Crystal & Space group & System & Method & Result \\
\hline
Y$_4$CoGa$_{12}$ & Im-3m & - & DFT (r2SCAN) & interband ε2 (0.5 eV) 107; interband ε2 (0.75 eV) 59; interband ε2 (1 eV) 50; interband ε2 (1.25 eV) 51; interband ε2 (1.5 eV) 33; interband ε2 (2 eV) 29 \\
Li$_2$TlSbBr$_6$ & R-3 & Mössbauer signal from 121Sb nuclei & r2SCAN+rVV10 & isomer shift against InSb (Sb) -9.80 mm/s; quadrupole coupling (Sb) -0.30 mm/s; field gradient Vzz (Sb) 0.69 ×10²¹ V/m²; field gradient's asymmetry (Sb) 0.00 \\
ZnPt$_3$O$_8$ & R-3m & - & r2SCAN+rVV10 & unscreened plasma energy of free electrons 1.82 eV; least unscreened plasma energy over polarisations 0.98 eV; lowest plasmon 9.87 eV; sunlight absorbed by an opaque piece 77 %; daylight through a 10 nm film 75 %; width of hyperbolic range 0.00 eV \\
BaAgF$_5$ & P-1 & - & hybrid DFT (HSE06) & calculated band gap 2.98 eV \\
Ta$_5$W$_4$ & I4/mmm & - & DFT (r2SCAN) & unscreened plasma energy of free electrons 5.96 eV; least unscreened plasma energy over polarisations 5.40 eV; sunlight absorbed by an opaque piece 37 %; daylight through a 10 nm film 22 %; mean interband ε2 from 800 to 2500 nm 37 \\
Y$_3$Pd$_2$Ge$_4$ & C2/m & - & DFT (r2SCAN) & electrons per atom (filled shells, Y 4d) 1.9; band centre from the Fermi level (filled shells, Y 4d) -2.42 eV; electrons per atom (filled shells, Pd 4d) 9.3; band centre from the Fermi level (filled shells, Pd 4d) -3.56 eV; electrons per atom (filled shells, Ge 4s) 1.3; band centre from the Fermi level (filled shells, Ge 4s) -8.90 eV \\
V$_5$Mo$_4$Pd & P4/mmm & - & DFT (r2SCAN) & width of hyperbolic range 0.00 eV; mean interband ε2 from 800 to 2500 nm 69 \\
Ca$_2$CdSnCl$_8$ & P2/m & - & hybrid DFT (HSE06) & calculated least direct gap 4.44 eV; calculated band gap with spin-orbit coupling 4.16 eV; calculated least direct gap with spin-orbit coupling 4.37 eV \\
Pd7AuSe2 & I4/mmm & - & DFT (r2SCAN) & states at Fermi level with spin-orbit coupling 0.76 per eV per atom \\
La$_2$MgCu & P4/mmm & - & DFT (r2SCAN) & interband ε2 (0.5 eV) 48; interband ε2 (0.75 eV) 41; interband ε2 (1 eV) 35; interband ε2 (1.25 eV) 26; interband ε2 (1.5 eV) 22; interband ε2 (2 eV) 17 \\
Y$_3$Rh$_3$In$_2$Sn & Amm2 & - & DFT (r2SCAN) & energy of formation -0.87 eV per atom \\
Ba$_6$NiPdAu$_2$ & R3 & - & DFT (r2SCAN) & resistivity times mean free path along worst axis 65.6 ×10⁻¹⁶ Ω m² \\
Ba(VO)$_2$(HSeO$_3$)$_2$(SeO$_3$)$_2$ & P2$_1$/c & - & r2SCAN+U & mean Bader charge (Ba) 1.71 e; mean Bader charge (V) 2.15 e; mean Bader charge (H) 0.65 e; mean Bader charge (Se) 2.11 e; mean Bader charge (O) -1.12 e \\
MgNi$_3$Al$_9$ & C2/m & - & DFT (r2SCAN) & elastic constant (C44) 69.7 GPa; elastic constant (C55) 55.2 GPa; elastic constant (C66) 61.1 GPa; elastic constant (C15) 5.9 GPa; elastic constant (C25) -9.4 GPa; elastic constant (C35) 0.1 GPa \\
Rb$_3$Np$_2$PuSe$_6$ & C2/m & - & r2SCAN+rVV10 & electrons per atom (filled shells, Pu 5f) 5.3; band centre from the valence band top (filled shells, Pu 5f) -0.85 eV; electrons per atom (filled shells, Se 4p) 4.7; band centre from the valence band top (filled shells, Se 4p) -2.67 eV \\
Ni$_3$CoSe$_2$S$_2$ & Cmm2 & - & DFT (r2SCAN) & states at the Fermi level 0.60 per eV per atom \\
Ce(CO3)2 & I-42d & - & hybrid DFT (HSE06) & calculated band gap 2.54 eV \\
TaPt$_9$Sn$_2$ & P4/mmm & - & DFT (r2SCAN) & interband ε2 (0.5 eV) 24; interband ε2 (0.75 eV) 24; interband ε2 (1 eV) 23; interband ε2 (1.25 eV) 33; interband ε2 (1.5 eV) 29; interband ε2 (2 eV) 35 \\
SnN$_2$S$_2$ & C2/m & - & r2SCAN+SOC & valence spin splitting 0.00 meV; valence spin splitting coefficient α 0.00 eV Å; conduction spin splitting 0.00 meV; conduction spin splitting coefficient α 0.00 eV Å \\
C$_{36}$H$_{38}$N$_4$O$_2$ & C2 & - & r2SCAN+rVV10 shifted to the HSE06 gap & refractive index at 589 nm (at 38° from c) 1.63; refractive index at 589 nm (at 18° from a) 1.95; refractive index at 589 nm (along b) 2.01 \\
scandium iron nickel carbide (ScFeNi₂C) & P4/mmm & - & DFT (r2SCAN) & mean Bader charge (Sc) 1.56 e; mean Bader charge (Fe) 0.12 e; mean Bader charge (Ni) -0.21 e; mean Bader charge (C) -1.26 e \\
Tl$_2$TeOF$_4$ & Cmcm & - & hybrid DFT (HSE06) & calculated band gap 4.51 eV \\
Cs$_2$U(PO$_4$)$_2$ & P-3m1 & - & r2SCAN+U & nearest neighbours (P–O) 1.51 Å; nearest neighbours (U–O) 2.25 Å; nearest neighbours (Cs–O) 2.95 Å \\
Ca$_3$Zr$_3$WN$_8$ & R-3m & - & DFT (r2SCAN) & shear modulus 122 GPa; Young's modulus 294 GPa; Poisson ratio 0.21; density 5.64 g/cm³; hydrostatic bulk modulus 166 GPa; universal anisotropy index 0.23 \\